Simulation summary

When ScB<sub>2</sub>(10-11)/cubic BN(110) is calculated with r2SCAN+rVV10 (remark: this method failed a lab check: work of separation), the interfacial work of separation is 1.51 J/m^2.

When NiCl<sub>2</sub>(0001)/Pd<sub>3</sub>P<sub>2</sub>S<sub>8</sub>(0001) is calculated with r2SCAN+rVV10, the interfacial work of separation is 0.0932 J/m^2, the d<sub>min</sub> (film–substrate) is 3.54 Å and the interface dipole is 0.0159 eV.

When Fm-3m AgCl(100) on R-3m NaHoS2(10-14) is calculated with r2SCAN+rVV10, the interfacial work of separation is 1.07 J/m^2, the d<sub>min</sub> (film–substrate) is 2.53 Å and the interface dipole is 0.778 eV.

When hexagonal GaN(11-20) on a Rb<sub>2</sub>Se(110) substrate is calculated with r2SCAN+rVV10 with HSE06 band edges, the hole barrier from GaN into Rb<sub>2</sub>Se is -0.984 eV and the electron barrier from Rb<sub>2</sub>Se into GaN is -0.415 eV.

When the Y/InGaAs<sub>2</sub>(001) interface is calculated with r2SCAN with HSE06 band edges (remark: this method failed a lab check: a barrier's change between two contacts on one III–V crystal; this method failed a lab check: a barrier's change between two nitrides or other such compounds on Si or Ge), the n-SBH is -0.351 eV and the p-SBH is 0.870 eV.

When P63/mmc Zr(10-11) on I4/mcm Nb5Ge3(101) is calculated with r2SCAN+rVV10, the interfacial work of separation is 3.99 J/m^2, the d<sub>min</sub> (film–substrate) is 2.71 Å and the Φ(Zr) − Φ(Nb<sub>5</sub>Ge<sub>3</sub>) is -0.0147 eV.

When Ag<sub>3</sub>Sn(001)/hexagonal BN(0001) is calculated with r2SCAN+rVV10, the d<sub>min</sub> (film–substrate) is 3.38 Å and the interface dipole is 0.633 eV.

When the Na/BeTe(001) interface is calculated with r2SCAN with HSE06 band edges (remark: this method failed a lab check: a barrier's change between two contacts on one III–V crystal; this method failed a lab check: a barrier's change between two nitrides or other such compounds on Si or Ge), the n-SBH is 1.14 eV and the p-SBH is 1.27 eV.

We ran r2SCAN+rVV10 on AuSn(10-11)/Ti<sub>3</sub>InN(100) and found that its interfacial work of separation is 2.67 J/m^2, its d<sub>min</sub> (film–substrate) is 2.60 Å and its Φ(AuSn) − Φ(Ti<sub>3</sub>InN) is 0.986 eV.

We ran r2SCAN+rVV10 on TiSi<sub>2</sub>(001) [Fddd]/SnO<sub>2</sub>(100), coincidence cell 3 (remark: this method failed a lab check: work of separation) and found that its interfacial work of separation is 2.64 J/m^2.

We ran r2SCAN+rVV10 on a bilayer with HfSeS on top of WS<sub>2</sub> and found that its interface binding energy is 15.7 meV Å⁻², its interlayer distance d is 3.36 Å and its interface dipole is 0.0175 eV.

When an Au(111)/Mg<sub>2</sub>PN<sub>3</sub>(100) stack is calculated with r2SCAN+rVV10 with HSE06 band edges (remark: this method failed a lab check: a barrier's change between two metals on one substrate), the n-SBH is 4.08 eV and the p-SBH is 1.07 eV.

When amorphous La0.7Al0.3O1.5 on 4H-SiC is calculated with r2SCAN meta-GGA (remark: a learned potential made the glass), the density ρ of the insulating film is 5.41 g/cc and the gate dielectric optical permittivity ε<sub>opt</sub> is 3.78.

We ran r2SCAN+rVV10 with HSE06 band edges on monolayer MoSi2N4 on Ti(11-20) (remark: this method failed a lab check: a barrier's change between two contacts, against spectra) and found that its n-SBH is -0.0549 eV and its p-SBH is 2.43 eV.

When ThCu<sub>2</sub>P<sub>2</sub>(10-11)/Ag<sub>2</sub>ZnSnS<sub>4</sub>(001) is calculated with r2SCAN+rVV10, the interfacial work of separation is 0.940 J/m^2, the d<sub>min</sub> (film–substrate) is 2.41 Å and the interface dipole is -0.375 eV.

We ran r2SCAN+rVV10 with HSE06 band edges on CaHBr(001) on a La<sub>4</sub>Ti<sub>3</sub>O<sub>12</sub>(10-14) substrate and found that its hole barrier from CaHBr into La<sub>4</sub>Ti<sub>3</sub>O<sub>12</sub> is 0.580 eV and its electron barrier from La<sub>4</sub>Ti<sub>3</sub>O<sub>12</sub> into CaHBr is 1.24 eV.